Calculated properties

At the ωB97M-V//ωB97X-D3(BJ) level, the gas-phase dissociative ionization e⁻ + AsMe2(NEtMe) → AsMe2⁺ + NEtMe + 2 e⁻ (remark: not checked against measurements) shows a thermochemical onset at 0 K of 10.14 eV. At the r²SCAN molecular dynamics level, the recoil ejection of H from the surface of Si0.5Ge0.5(100)-(2×1), with one H on each dimer atom (kick 50° from the outward normal at a random open azimuth to the H atom, which has 1 H-Ge bond to the surface and is outermost, 1.22 nm² cell at 0 K) (remark: not checked against measurements; a weaker kick sends it skimming sideways, and might free it in the end) shows a threshold recoil energy of 3.94 eV and a threshold recoil energy divided by the unrelaxed removal energy of 1.24.